Computed values

* Sb6S4Se2Te3, neutral S-on-Se antisite (3-fold site) in a sheet, 30-atom cell: DFT-PBEsol (remark: doubtful) ionization potential (IP) 5.03 eV
* ScPS4, freestanding sheet: optPBE-vdW ionization potential (IP) 6.68 eV
* Cd2SeTe (space group Cm), (010) surface, 4.5 Å film: DFT (r2SCAN) ionization potential (IP) 5.96 eV
* (110) Al2NP surface (space group Pmc21), 6.0 Å thick: DFT-PBEsol ionization potential (IP) 5.63 eV
* ZrSn2S2Se4 (space group C2/m), freestanding sheet, 1 layer thick: HSE06+D3 ionization potential (IP) 6.49 eV
* (010) Cd5Se3Te2 surface (space group R3m), 6.6 Å thick: DFT-PBEsol ionization potential (IP) 5.46 eV
* (110) BaCa3Se4 surface (space group P4/mmm), 9.2 Å thick: EV93 ionization potential (IP) 4.04 eV
* (010) Pb4SSe3 surface (space group C2/m), 8.6 Å thick: HISS ionization potential (IP) 5.20 eV
* (010) RbVO3 surface (space group Pbcm), 22.6 Å thick: hybrid DFT (HSE06) ionization potential (IP) 7.28 eV
* (110) rock-salt PbPo surface, 9.3 Å thick: hybrid DFT (HSE06) ionization potential (IP) 4.85 eV
* K2HgCl4 (space group C2/m), (010) surface, 10.4 Å film: DFT-PBEsol ionization potential (IP) 7.07 eV
* (110) Al2O3 surface (space group C2/c), 9.3 Å thick: DFT (LDA) ionization potential (IP) 8.01 eV
* (100) CdZn2O3 surface (space group I-4m2), 5.0 Å thick: WC ionization potential (IP) 5.20 eV
* (010) InBiS2 surface (space group C2/m), 5.6 Å thick: DFT-PBEsol ionization potential (IP) 5.16 eV
* Sb2STe2 (space group Pm), freestanding sheet, 2 ML: HSE06+D3 (remark: doubtful) ionization potential (IP) 5.47 eV
* (100) Sn2Ge3SeTe4 surface (space group Imm2), 8.4 Å thick: HSE12s ionization potential (IP) 4.74 eV